Q: What does PET-OMat-S (machine-learned potential) give for TaNbSn (#107)?
A: The formation energy per atom is -0.07 eV/atom.

Task: estimate the r2SCAN result for Cd3HgS2Te2 (#156) (uniaxial [0001] strain of -1%).
Answer: E_strain 0.553 meV per atom and uniaxial stress σ (positive in tension) -0.584 GPa

Task: estimate the PBEsol result for SnVAsO6 (#149) (remark: not the ground state).
Answer: net spin moment 0.20 μ_B/atom

Q: What does PBEsol give for HgCd5S3Se3 (#156)?
A: The computed band gap E_g is 0.24 eV.

Q: What does r2SCAN give for rhombohedral LaAlO3 (R-3c) (+1.6% uniaxial strain along [0001])?
A: The mean transverse strain ε_trans is -0.293 %.

Q: What does AM05 give for YPd (#63)?
A: The mean atomic volume is 21.6 Å^3/atom.

Task: estimate the PET-MAD-S 1.6 (machine-learned potential) result for Hg3Be5S5Se3 (P3m1) (remark: without LO-TO splitting).
Answer: ω_max(Γ) 626 cm-1

Task: estimate the r2SCAN result for Hf4NiZn (#65).
Answer: calculated density 12.46 g/cc, average nearest-neighbor distance 2.833 Å, lattice parameter a 4.462 Å, b-axis length 11.20 Å, c 4.469 Å and ⟨d⟩ from the Ni site to its 12 NNs 2.942 Å

Task: estimate the LDA result for Li2MgZn (#225).
Answer: formation energy per atom -0.11 eV/atom

Q: What does PBEsol give for PbMnF6 (#166)?
A: The net spin moment is 0.38 μ_B/atom.

Task: estimate the HISS+SOC result for MgHg4STe4 (#119) (pressurized to 6 GPa).
Answer: computed direct band gap 0.870 eV

Q: What does PBEsol give for Mg3Cd5S5Te3 (#156) (remark: doubtful: the gap is so narrow that the bands may be crossed or inverted)?
A: The computed band gap E_g is 0.06 eV.

Task: estimate the rSCAN result for CaCuRuSi2 (I-4m2).
Answer: computed band gap E_g 0.00 eV

Task: estimate the PBEsol result for ScWB2 (#38).
Answer: mean atomic volume 11.1 Å^3/atom

Task: estimate the PBEsol result for Cd2Mg2S3Te (#160) (remark: doubtful: the gap is so narrow that the bands may be inverted).
Answer: average electron effective mass 0.13 m_0

Task: estimate the PBEsol result for SnHg4S2Te3 (Cm).
Answer: mean atomic volume 26.9 Å^3/atom